crystal; case; theory; remark; result
self-supporting (110)-cut sheet of orthorhombic HfO2 (polar space group Pmn2_1, No. 31) made up of 5 layers of cations; indexed using lattice parameters 3.4, 5.1 and 3.8 Å, applied biaxial strain of -1.5%, nothing adsorbed; r2SCAN+rVV10; not checked against measurements; "⟨q_Bader⟩ of cations in cation layer 1 (surface layer = 1, average of both faces) 2.64 e; ⟨q_Bader⟩ of cations in cation layer 2 (surface layer = 1, average of both faces) 2.66 e; ⟨q_Bader⟩ of cations in cation layer 3 (surface layer = 1, average of both faces) 2.66 e"
unsupported (001) slab of rutile TiO2 (space group P42/mnm) containing 10 cation layers; 2×2 supercell, 8 H2O adsorbed on each surface per 84 Å² cell; r2SCAN+rVV10; not checked against measurements; "⟨q_Bader⟩ of cations in cation layer 1 (surface layer = 1, average of both faces) 2.35 e; ⟨q_Bader⟩ of cations in cation layer 2 (surface layer = 1, average of both faces) 2.37 e; ⟨q_Bader⟩ of cations in cation layer 3 (surface layer = 1, average of both faces) 2.36 e; ⟨q_Bader⟩ of cations in cation layer 4 (surface layer = 1, average of both faces) 2.37 e; ⟨q_Bader⟩ of cations in cation layer 5 (surface layer = 1, average of both faces) 2.37 e"
free-standing (001) slab of tetragonal (P42/nmc) ZrO2 with 8 cation layers; Miller indices based on a 3.6 × 3.6 × 5.2 Å unit cell, relaxed in-plane lattice constants, areas taken before relaxation, unpassivated; r2SCAN+rVV10; "not checked against measurements; the film left that phase as it relaxed, and what it became depends on the search"; "⟨q_Bader⟩ of cations in cation layer 1 (surface layer = 1, average of both faces) 2.62 e; ⟨q_Bader⟩ of cations in cation layer 2 (surface layer = 1, average of both faces) 2.66 e; ⟨q_Bader⟩ of cations in cation layer 3 (surface layer = 1, average of both faces) 2.67 e; ⟨q_Bader⟩ of cations in cation layer 4 (surface layer = 1, average of both faces) 2.67 e"
free-standing (111) slab of polar orthorhombic (Pca21) Hf0.5Zr0.5O2 with 5 cation layers; polar axis c, Hf and Zr in alternate planes, with 1 × (O replaced by N on the positive face and O replaced by F on the negative face) per 45 Å² cell; r2SCAN+rVV10; not checked against measurements; "mean Bader charge of the cations in cation layer 1 from the face the polarization points toward 2.62 e; mean Bader charge of the cations in cation layer 2 from the face the polarization points toward 2.64 e; mean Bader charge of the cations in cation layer 3 from the face the polarization points toward 2.67 e; mean Bader charge of the cations in cation layer 4 from the face the polarization points toward 2.68 e; mean Bader charge of the cations in cation layer 5 from the face the polarization points toward 2.66 e"
freestanding GaN thin film with (0001) orientation and 3 cation layers derived from the wurtzite structure (P63mc); bare, faces named by its polarization as cut; r2SCAN+rVV10; "not checked against measurements; the film left that phase as it relaxed, and what it became depends on the search"; "mean Bader charge of the cations in cation layer 1 from the face the polarization points toward 1.63 e; mean Bader charge of the cations in cation layer 2 from the face the polarization points toward 1.67 e; mean Bader charge of the cations in cation layer 3 from the face the polarization points toward 1.63 e"
unsupported (-201) thin film of β-phase (C2/m) Ga2O3 with a thickness of 6 cation layers; indices based on a 12.2 × 3.0 × 5.8 Å unit cell, 2×1 supercell, coverage of 2 H2O per 45 Å² on each side; r2SCAN+rVV10; not checked against measurements; "⟨q_Bader⟩ of cations in cation layer 1 (surface layer = 1, average of both faces) 1.95 e; ⟨q_Bader⟩ of cations in cation layer 2 (surface layer = 1, average of both faces) 1.96 e; ⟨q_Bader⟩ of cations in cation layer 3 (surface layer = 1, average of both faces) 1.95 e"
unsupported (0001) slab of corundum-type α-Al2O3 (space group R-3c) containing 8 cation layers; planes indexed using lattice constants 4.8, 4.8, 13.0 Å, after adsorption of 2 HF on each face of the 20 Å² cell; r2SCAN+rVV10; "not checked against measurements; sensitive to the arrangement of H"; "avg. cation Bader charge, cation layer no. 1 from higher-vacuum-level surface 2.52 e; avg. cation Bader charge, cation layer no. 2 from higher-vacuum-level surface 2.52 e; avg. cation Bader charge, cation layer no. 3 from higher-vacuum-level surface 2.52 e; avg. cation Bader charge, cation layer no. 4 from higher-vacuum-level surface 2.52 e; avg. cation Bader charge, cation layer no. 5 from higher-vacuum-level surface 2.52 e; avg. cation Bader charge, cation layer no. 6 from higher-vacuum-level surface 2.52 e"
a free-standing (101) film of 5 cation layers cut from rutile (P42/mnm) SnO2; bare; r2SCAN+rVV10; not checked against measurements; "⟨q_Bader⟩ of cations in cation layer 1 (surface layer = 1, average of both faces) 2.47 e; ⟨q_Bader⟩ of cations in cation layer 2 (surface layer = 1, average of both faces) 2.60 e; ⟨q_Bader⟩ of cations in cation layer 3 (surface layer = 1, average of both faces) 2.60 e"
free-standing rock-salt (Fm-3m) MgO(100) slab with 8 cation layers; 2×2 supercell, 2 NH3 adsorbed on each surface per 35 Å² cell; r2SCAN+rVV10; not checked against measurements; "⟨q_Bader⟩ of cations in cation layer 1 (surface layer = 1, average of both faces) 1.67 e; ⟨q_Bader⟩ of cations in cation layer 2 (surface layer = 1, average of both faces) 1.67 e; ⟨q_Bader⟩ of cations in cation layer 3 (surface layer = 1, average of both faces) 1.67 e; ⟨q_Bader⟩ of cations in cation layer 4 (surface layer = 1, average of both faces) 1.67 e"